Hf6 Pt1 Sb2 (P-62m); r2SCAN; decomposition energy (negative if stable): -46 meV atom⁻¹; density of states at the Fermi level: 0.49 per eV per atom